gaseous InMe2(OAc), name: (acetato)dimethylindium / ωB97M-V without VV10//ωB97X-D3(BJ) (remark: not checked against measurements) / isotropic static electronic polarizability: 13.5 Å³
gaseous TiCl(OMe), name: chloro(methoxo)titanium / ωB97M-V without VV10//ωB97X-D3(BJ) (remark: not checked against measurements) / isotropic static electronic polarizability: 11.2 Å³
gaseous BCl(OtBu), name: (tert-butoxo)chloroboron / ωB97M-V without VV10//ωB97X-D3(BJ) (remark: not checked against measurements) / isotropic static electronic polarizability: 12.9 Å³
gaseous ZrCl3(Me-amd), name: trichloro(N,N'-dimethylacetamidinato)zirconium / ωB97M-V without VV10//ωB97X-D3(BJ) (remark: not checked against measurements) / isotropic static electronic polarizability: 22.0 Å³